Computed values

Formula  Space group  System  Method  Result
Hf2NbAg  P4/mmm  -  r²SCAN  a 3.382 Å; lattice constant c 6.901 Å; density ρ 11.73 g/cm^3; nearest-neighbor distance averaged over all atoms 2.929 Å; shortest interatomic distance 2.908 Å
PoSbI  C2/m  substitutional Sn impurity at the Sb site (SnSb), substitution level 1/12  r2SCAN+D3(BJ)  a 13.97 Å; unit cell dimension b 4.346 Å; lattice constant c 9.403 Å; average distance from the dopant site to its 5 nearest neighbors 3.130 Å; relative change in volume per atom -0.162 %
Zr2PtGa2  P4/mbm  V substituting for Zr, 1 in 12  PBEsol  a 6.470 Å; lattice constant c 4.118 Å; average distance from the dopant site to its 15 nearest neighbors 3.044 Å; relative change in volume per atom -1.199 %
MoBiF6  R-3  -  r²SCAN  a 5.382 Å; lattice constant c 15.48 Å